PBEsol ΔSCF on r2SCAN+rVV10 geometries gives a C atom (in C8H22HfN3; bonded to 3 H and C; one of 4 alike) of the adsorbed product of the step O-Hf(NEt2)3* + NH3 → O-Hf(NH2)(NEt2)2* + HNEt2 (earlier: Hf(NEt2)4 binds at O-H and loses NEt2 as HNEt2) on hydroxylated α-cristobalite SiO2(101) (single silanols, 4.9 OH/nm²) (areal coverage of 0.61 per square nanometer) (remark: not checked against measurements; the product may have lower forms) a core-level C 1s binding-energy shift (relative to C bonded to 3 H and C in gaseous Hf(NEt2)4) of -0.06 eV.